compound	space group	case	functional	remark	result
wurtzite gallium nitride	P63mc, #186	substitutional Ta impurity at the Ga site, in its lowest form at each charge	HSE06	not checked against measurements	lowest diagonal component of the elastic dipole tensor in its principal axes, for charge state +1 and a Fermi level at the valence band edge (positive if it swells the crystal) 2.9 eV; middle eigenvalue of the elastic dipole tensor, charge state +1, EF at the valence band maximum (positive for lattice expansion) 8.4 eV; maximum eigenvalue of the elastic dipole tensor Pij for q = +1 and EF = E_VBM (positive = expansive) 11.3 eV
sinoite (disilicon dinitride oxide)	-	O vacancy, in its lowest form at each charge	HSE06	the supercell may bias an open shell's anisotropy; not checked against measurements	lowest diagonal component of the elastic dipole tensor in its principal axes, for charge state -1 and a Fermi level at the valence band edge (positive if it swells the crystal) -14.6 eV; middle eigenvalue of the elastic dipole tensor, charge state -1, EF at the valence band maximum (positive for lattice expansion) -3.2 eV; maximum eigenvalue of the elastic dipole tensor Pij for q = -1 and EF = E_VBM (positive = expansive) -0.2 eV
diamond cubic Si	Fd-3m	Be on Si's site, in its lowest form at each charge	HSE06	-	lowest diagonal component of the elastic dipole tensor in its principal axes, for charge state -1 and a Fermi level at the valence band edge (positive if it swells the crystal) -8.6 eV; middle eigenvalue of the elastic dipole tensor, charge state -1, EF at the valence band maximum (positive for lattice expansion) -1.7 eV; maximum eigenvalue of the elastic dipole tensor Pij for q = -1 and EF = E_VBM (positive = expansive) -1.7 eV
hexagonal La2O3	P-3m1	interstitial In, in the lowest form on its migration path	HSE06	a rival form or path lies close; not checked against measurements	lowest diagonal component of the elastic dipole tensor in its principal axes, for charge state +1 and a Fermi level at the valence band edge (positive if it swells the crystal) 14.6 eV; middle eigenvalue of the elastic dipole tensor, charge state +1, EF at the valence band maximum (positive for lattice expansion) 18.0 eV; maximum eigenvalue of the elastic dipole tensor Pij for q = +1 and EF = E_VBM (positive = expansive) 23.2 eV